GGA-PBE gives PrYAl4 (F-43m) (+2% biaxial strain in the (001) plane, other dimensions held) a magnetic moment of 0.44 μB/atom.
r²SCAN predicts that HgP2Cr2O8 (Fddd) has a magnetic moment of 0.00 μB/atom.